{"compound": "Sc24PdTe11S24", "space_group": "No. 47", "method": "HSEsol", "calculated electronic band gap [eV]": 1.17}
{"compound": "VTi2KSb5", "space_group": "No. 65", "method": "r2SCAN+rVV10", "bulk modulus B [GPa]": 36}